Computed values

Q: What does GGA-PBE give for Sn2Si4C5Ge [#8] (remark: doubtful: it includes the strain energy of another functional's geometry)?
A: The formation energy is 0.40 eV per atom.

Task: estimate the GGA-PBEsol result for niobium disilicide [#151].
Answer: lattice constant a 4.768 Å and lattice constant c 6.573 Å

Task: estimate the HSE03 result for the (010) surface of SnGeO4 [P21/c] (4.6 Å film).
Answer: computed band gap 3.31 eV

Q: What does BLYP give for In incorporated on the Si sublattice (site 2 of 3) in W2Si3C5 [#160] (1 in 12) (remark: doubtful: it includes the strain energy of another functional's geometry)?
A: The substitution energy is 3.08 eV.

Q: What does PBE+D3(BJ) give for a two-dimensional crystal of BiSb3Se4Te2 [#6] (2 layers)?
A: The cleavage energy is 0.42 J/m².

Q: What does GGA-PBEsol give for the (001) surface of CoAl2 [I4/mmm] (12.4 Å film)?
A: The surface energy is 1.81 J/m².

Task: estimate the MACE-MPA-0+D3(BJ) (machine-learned potential) result for HfZr5N6O3 [Cm].
Answer: formation energy -2.20 eV per atom

Q: What does GGA-PBE give for a (10-10) slab of aluminum nitride (8.1 Å film)?
A: The mean distance to the nearest neighbour is 1.830 Å, the distance between the film's outermost nuclei is 6.225 Å and the shortest distance between two atoms is 1.774 Å.